rutile tin(IV) oxide (P42/mnm, no. 136), Rh-for-Sn substitution (RhSn)
functional: r2SCAN
remark: this charge state isn't settled
nearest-neighbour Rh–O distance, charge state +2: 1.94 Å
off-center displacement of Rh (charge state +2): 0.00 Å

OH-terminated α-quartz SiO2(0001) (9.7 geminal OH per nm²) after uptake of 5.6 HF per nm², 1.44 nm² supercell
functional: r2SCAN+rVV10
number of back bonds broken in the simulation cell: 0.0

gas-phase reaction AlMe2(Me-amd) → AlMe(Me-amd) + Me, Me-amd: N,N'-dimethylacetamidinato
functional: a collision-limit estimate on r2SCAN-D4//PBE0-D3(BJ)
remark: not checked against measurements
log10 of the upper limit to the high-pressure-limit rate constant (s⁻¹) at 200 °C: -17.8
log10 of the upper limit to the high-pressure-limit rate constant (s⁻¹) at 300 °C: -11.4
log10 of the upper limit to the high-pressure-limit rate constant (s⁻¹) at 400 °C: -7.0

zinc monoxide, Ge-for-Zn substitution (GeZn), net charge +2 per defect, number density 1 x 10^20/cm^3, scattering by free charge carriers excluded
functional: r2SCAN + T-matrix and Boltzmann transport
remark: this method missed its lab check on dopants that give free carriers; the defect's scattering is probably a little low; the longest shear waves are probably too slow
average phonon-defect scattering rate at 0.5 THz: 0.017 ns⁻¹
average phonon-defect scattering rate at 1 THz: 0.27 ns⁻¹

amorphous In-Ga-Zn oxide (In:Ga:Zn = 4:1:1), O atom (bonded to 3 In and 1 Zn; 2.91 Å from the defect) at an O vacancy holding one H (charge +1; as H on metal; the missing O was bonded to 2 In and 1 Ga; nearest metals In at 2.0 Å, In at 2.2 Å, Ga at 2.9 Å, In at 3.3 Å and In at 3.9 Å)
functional: r2SCAN
remark: such values missed their lab check; a learned potential made the glass; includes a lasting rearrangement of the glass
¹⁷O C_Q: 2.78 MHz
EFG asymmetry parameter η: 0.46

gaseous RhH2F, name: fluorodihydridorhodium
functional: r2SCAN-D4//ωB97X-D3(BJ)
remark: not checked against measurements; a species has a lower, rearranged form
ionisation energy (vertical): 9.82 eV
EA (vertical): 1.10 eV
EA (adiabatic): 2.15 eV

uncovered (111) face of rhodium, C atom (bonded to 2 F and C, and to Rh of the surface; one of 2 alike) of intact adsorbed hexafluorobutadiene, surface coverage 1.01 nm⁻²
functional: RPBE ΔSCF on r2SCAN+rVV10 geometries
remark: not checked against measurements
C 1s XPS chemical shift vs. C bonded to 2 F and C in C4F6 vapor with the adsorbate-free substrate's work function added: -3.59 eV

Sn6 cluster on W(110), lowest-energy isomer identified, without surface reaction
functional: RPBE
remark: the same calculation in r2SCAN+rVV10 missed its lab check; a larger cell may hold a lower, longer shape
binding energy per atom relative to isolated adatoms (positive = bound): 0.09 eV
detachment energy of one atom to an isolated adatom: 0.02 eV
average binding energy per atom of the supported cluster, free-atom reference (positive = bound): 3.98 eV
reaction energy for dissociation into adsorbed fragments of 4 and 2 atoms: -0.18 eV
reaction energy for dissociation into adsorbed fragments of 3 and 3 atoms: -0.16 eV

InGaZnO4 (P2/m), Mg on Zn's site, Ga and Zn ordered in rows, charge 0, Cs symmetry, atom: the defect's Mg, with 5 O as neighbours
functional: r2SCAN
highest single-atom vibrational wavenumber with all other atoms frozen: 409 cm-1
Einstein wavenumber along the intermediate principal axis (all other atoms fixed): 405 cm-1
lowest principal Einstein frequency of the atom with the rest of the lattice held fixed: 343 cm-1

tetragonal polymorph of ZrO2 (P42/nmc) with silicon replacing 6.25% of the host cations, zero external stress, random alloy modelled by one Zr30Si2O64 SQS
functional: LDA
remark: the same calculation in r2SCAN+rVV10 missed its lab check
energy relative to the polar orthorhombic Pca2_1 phase: -49.7 meV per formula unit

wurtzite GaN (P63mc), Ga on N's site, net spin 3 μB at charge +1 and 2 μB at charge 0
functional: r2SCAN
remark: from an extrapolated curve; such barriers missed their lab check, and real ones can be far lower
ΔEb for electron capture, q = +1 (classical, from potential energy curves along the configuration coordinate): 0.03 eV

clean bixbyite In2O3(111), reaction In* + H(Me2amd)(g) → In(Me2amd)* + H* (on O) (Me2amd = N,N'-dimethylacetamidinate) at a top In atom (originally bonded to 5 O), 1.78 nm² supercell
functional: RPBE//r2SCAN+rVV10
remark: not checked against measurements
reaction energy of ligand uptake: -0.20 eV